DFT results

DFT-r2SCAN gives intermetallic Ni4AuAl5 (P4/mmm) an atomic volume of 12.6 Å^3/atom. DFT-r2SCAN predicts that intermetallic Mg18In11 (Cm) has an atomic volume of 23.1 Å^3/atom. DFT-r2SCAN gives intermetallic MgPdAuGa (F-43m) a CIELAB lightness of 71, a CIE a* of 37, a colour coordinate b* of -2 and a chroma C* of 37. DFT-r2SCAN gives yttrium silver silicide (Y3Ag2Si4) (C2/m) a stiffness matrix element C44 of 64.0 GPa, a stiffness matrix element C55 of 54.2 GPa, a stiffness matrix element C66 of 61.9 GPa, a stiffness matrix element C15 of -19.8 GPa, a stiffness matrix element C25 of -13.0 GPa and a stiffness matrix element C35 of -23.4 GPa. r²SCAN+rVV10 predicts that C16H12Cl2O4 (P-1) has an energy separation between the two highest valence bands of 0.01 eV. DFT-r2SCAN gives intermetallic MgZr4Ru5 (P4/mmm) a CIELAB lightness of 74, a CIE a* of 2, a colour coordinate b* of -3 and a chroma C* of 4. DFT-r2SCAN predicts that the 119Sn Mössbauer spectrum of BaSnGe (P63/mmc) has a Sn Mössbauer shift δ (w.r.t. CaSnO3 or SnO2) of 2.11 mm/s, a ΔEQ(Sn) of 0.95 mm/s, a tin electric field gradient (Vzz) of -11.5 ×10²¹ V/m² and an EFG asymmetry (Sn) of 0.00. DFT-r2SCAN predicts that neodymium disulfide (NdS2) (P2_1/c) has an effective hole mass along the crystallographic c axis of 0.24 m_e, a hole effective mass along [010] of 0.43 m_e and an effective hole mass parallel to a of 7.7 m_e. r²SCAN+U gives Mn3In2Sb3O14 (C2/m) an effective valence band density of states (300 K) of 6.2e+19 cm⁻³, an energy offset ΔE to the next same-spin valence band of 0.57 eV and an energy separation between the spin-up and spin-down valence-band maxima of 0.45 eV. DFT-r2SCAN predicts that titanium iridium silicide (TiIrSi) (P-62m) has an average volume of titanium atoms by Bader partitioning of 9.8 Å^3, an average volume of iridium atoms by Bader partitioning of 21.2 Å^3 and an average volume of silicon atoms by Bader partitioning of 12.3 Å^3. DFT-r2SCAN predicts that intermetallic Ca3ScMg4 (P4/mmm) has a formation enthalpy of -0.05 eV atom⁻¹. DFT-r2SCAN gives intermetallic BaPtZn2 (R-3m) a CIELAB lightness of 77, a CIE a* of 1, a colour coordinate b* of 5 and a chroma C* of 5. DFT-r2SCAN predicts that radium yttrium iridium oxide (Ra2YIrO6) (Fm-3m) has an Ir–O nearest-neighbor distance of 1.98 angstrom, an Y–O nearest-neighbor distance of 2.24 angstrom and a Ra–O nearest-neighbor distance of 2.99 angstrom. r²SCAN+U predicts that lithium chromium oxide (Li2CrO2) (Immm) has an electron density-of-states effective mass of 6.6 m_e, a NC (300 K) of 4.2e+20 cm⁻³, a splitting between the lowest CB and the next like-spin CB of 1.20 eV, a hole effective mass of 3.9 m_e, a valence-band density-of-states effective mass of 5.4 m_e and an effective valence band density of states (300 K) of 3.1e+20 cm⁻³. r²SCAN+rVV10 predicts that Ca3SbP (C2/m) has an effective hole mass mh along the reciprocal axis a* of 0.40 m_e, an effective hole mass along the crystallographic c axis of 2.7 m_e and a hole effective mass along [010] of 4.0 m_e. DFT-r2SCAN predicts that AgBaNaGeS4 (I-4) has a basal-plane hole effective mass of 1.1 m_e and an effective hole mass along the crystallographic c axis of 1.9 m_e.